{"compound": "BaSrPdAl(11-20) surface", "space_group": "No. 160", "system": "11.0-Å-thick slab", "method": "DFT-LDA", "electronic density of states near the Fermi level (within about 0.2 eV) [states/eV per atom]": 0.892}
{"compound": "Sc3Au2CuZn3", "space_group": "No. 189", "method": "DFT-LDA", "electronic density of states near the Fermi level (within about 0.2 eV) [states/eV per atom]": 0.650}
{"compound": "Hf3Co2Au3", "space_group": "P-62m", "system": "(10-10) surface, 18.0 Å film", "method": "r2SCAN meta-GGA", "electronic density of states near the Fermi level (within about 0.2 eV) [states/eV per atom]": 0.575}
{"compound": "LaZn2In", "system": "(001) film, about 8 Å thick (on the ordered crystal's own axes), with Cd for the outermost In", "method": "vdW-DF2", "electronic density of states near the Fermi level (within about 0.2 eV) [states/eV per atom]": 0.864}
{"compound": "LaFe(11-20) surface", "space_group": "No. 166", "system": "3.9-Å-thick slab", "method": "r2SCAN meta-GGA", "electronic density of states near the Fermi level (within about 0.2 eV) [states/eV per atom]": 0.874, "spin polarization near the Fermi level [%]": -22.32, "highest spin moment of any atom [μB]": 2.543}
{"compound": "CoPd", "space_group": "No. 166", "method": "DFT-LDA", "electronic density of states near the Fermi level (within about 0.2 eV) [states/eV per atom]": 1.044, "mean Fermi velocity ⟨vF⟩ [10⁵ m/s]": 3.319, "spin polarization near the Fermi level [%]": -56.43, "highest spin moment of any atom [μB]": 1.779, "experiment": "CoPd (phase not stated): ordered moment = 2 μB (for Co, neutron diffraction)"}
{"compound": "MoSi2-type Au2Al(101) surface", "system": "15.6-Å-thick slab", "method": "r2SCAN+SOC", "electronic density of states near the Fermi level (within about 0.2 eV) [states/eV per atom]": 0.228}
{"compound": "Co2Ge3(010) surface", "space_group": "No. 15", "system": "4.9-Å-thick slab", "method": "r2SCAN+rVV10", "electronic density of states near the Fermi level (within about 0.2 eV) [states/eV per atom]": 0.515}
{"compound": "Au3Ag4In2(100) surface", "space_group": "No. 12", "system": "8.8-Å-thick slab", "method": "HSE06 hybrid DFT", "remark": "doubtful", "electronic density of states near the Fermi level (within about 0.2 eV) [states/eV per atom]": 0.311}
{"compound": "B2 RhZn", "method": "r2SCAN+SOC", "electronic density of states near the Fermi level (within about 0.2 eV) [states/eV per atom]": 0.605, "mean Fermi velocity ⟨vF⟩ [10⁵ m/s]": 5.829}
{"compound": "Co2Pd2Ni3(11-20) surface", "space_group": "No. 160", "system": "3.9-Å-thick slab", "method": "r2SCAN meta-GGA", "electronic density of states near the Fermi level (within about 0.2 eV) [states/eV per atom]": 0.779, "highest spin moment of any atom [μB]": 2.205}
{"compound": "In3Ga2Te3Se2(100) surface", "space_group": "No. 139", "system": "8.3-Å-thick slab", "method": "DFT-LDA", "electronic density of states near the Fermi level (within about 0.2 eV) [states/eV per atom]": 0.150}
{"compound": "YZr2Ga", "system": "(110) slab, ~8 Å thick, indexed on the ordered crystal's axes, outermost Zr replaced by Ta", "method": "MS-PBEl", "electronic density of states near the Fermi level (within about 0.2 eV) [states/eV per atom]": 1.283}
{"compound": "LaC8(10-11) surface", "space_group": "No. 191", "system": "9.5-Å-thick slab", "method": "HSEsol", "electronic density of states near the Fermi level (within about 0.2 eV) [states/eV per atom]": 0.192}
{"compound": "MgZrSn", "system": "(001) slab, around 8 Å in thickness, indices relative to the ordered structure's axes", "method": "DFT (PBEsol)", "electronic density of states near the Fermi level (within about 0.2 eV) [states/eV per atom]": 0.851}
{"compound": "Co2ZnGe", "space_group": "P4/mmm", "system": "(110) surface, 8.0 Å film", "method": "HSE06 hybrid DFT", "electronic density of states near the Fermi level (within about 0.2 eV) [states/eV per atom]": 0.408}
{"compound": "TaNbCo(110) surface", "space_group": "No. 69", "system": "8.5-Å-thick slab", "method": "r2SCAN+rVV10", "electronic density of states near the Fermi level (within about 0.2 eV) [states/eV per atom]": 1.031}
{"compound": "HfTe", "space_group": "No. 129", "system": "two-dimensional (2D) nanosheet, 1 monolayer", "method": "r2SCAN meta-GGA", "electronic density of states near the Fermi level (within about 0.2 eV) [states/eV per atom]": 0.724}
{"compound": "MgZrPd2(110) surface", "space_group": "No. 225", "system": "11.4-Å-thick slab", "method": "DFT (PBEsol)", "electronic density of states near the Fermi level (within about 0.2 eV) [states/eV per atom]": 0.730}
{"compound": "CeCuOS(100) surface", "space_group": "No. 129", "system": "5.8-Å-thick slab", "method": "r2SCAN meta-GGA", "electronic density of states near the Fermi level (within about 0.2 eV) [states/eV per atom]": 0.678, "spin polarization near the Fermi level [%]": 99.76, "highest spin moment of any atom [μB]": 0.948}
{"compound": "MgLaPdSi2(100) surface", "space_group": "No. 119", "system": "8.3-Å-thick slab", "method": "DFT (PBEsol)", "electronic density of states near the Fermi level (within about 0.2 eV) [states/eV per atom]": 0.560}
{"compound": "MgNiSn2", "space_group": "Cmmm", "system": "(100) surface, 11.5 Å film", "method": "HSE12s", "electronic density of states near the Fermi level (within about 0.2 eV) [states/eV per atom]": 0.384}
{"compound": "ZrTi3V2C6", "space_group": "C2/m", "system": "(110) surface, 8.7 Å film", "method": "r2SCAN meta-GGA", "electronic density of states near the Fermi level (within about 0.2 eV) [states/eV per atom]": 0.350}
{"compound": "Pt4Sn(110) surface", "space_group": "No. 87", "system": "8.9-Å-thick slab", "method": "r2SCAN meta-GGA", "electronic density of states near the Fermi level (within about 0.2 eV) [states/eV per atom]": 0.740}
{"compound": "RuFeSi(100) surface", "space_group": "No. 63", "system": "5.7-Å-thick slab", "method": "DFT (PBEsol)", "electronic density of states near the Fermi level (within about 0.2 eV) [states/eV per atom]": 0.883, "spin polarization near the Fermi level [%]": -31.47, "highest spin moment of any atom [μB]": 2.573}
{"compound": "Ti3Ag(100) surface", "space_group": "No. 129", "system": "5.7-Å-thick slab", "method": "DFT (PBEsol)", "remark": "doubtful: the cells may differ in a second way, such as a distortion that only some of them made, so their differences needn't come from the stated change", "electronic density of states near the Fermi level (within about 0.2 eV) [states/eV per atom]": 1.254}
{"compound": "Ba3MnN3", "space_group": "P63/m", "system": "(0001) surface, 10.9 Å film", "method": "r2SCAN meta-GGA", "remark": "doubtful", "electronic density of states near the Fermi level (within about 0.2 eV) [states/eV per atom]": 0.412, "spin polarization near the Fermi level [%]": 99.30}
{"compound": "Ti5ZnSb2(101) surface", "space_group": "No. 140", "system": "6.9-Å-thick slab", "method": "r2SCAN meta-GGA", "electronic density of states near the Fermi level (within about 0.2 eV) [states/eV per atom]": 1.079}
{"compound": "Mg2Sc2Ag3", "space_group": "R-3m", "system": "(0001) surface, 14.2 Å film", "method": "BLYP", "electronic density of states near the Fermi level (within about 0.2 eV) [states/eV per atom]": 0.689}
{"compound": "ordered LaGa0.8Al0.2", "space_group": "No. 123", "method": "vdW-DF2", "electronic density of states near the Fermi level (within about 0.2 eV) [states/eV per atom]": 0.656}
{"compound": "Cr2SbTe6(11-20) surface", "space_group": "No. 162", "system": "14.0-Å-thick slab", "method": "HSE06 hybrid DFT", "remark": "not the ground state", "electronic density of states near the Fermi level (within about 0.2 eV) [states/eV per atom]": 0.288, "spin polarization near the Fermi level [%]": 25.75, "highest spin moment of any atom [μB]": 3.179}
{"compound": "In2PSb", "space_group": "P21/m", "method": "DFT (PBEsol)", "electronic density of states near the Fermi level (within about 0.2 eV) [states/eV per atom]": 0.374}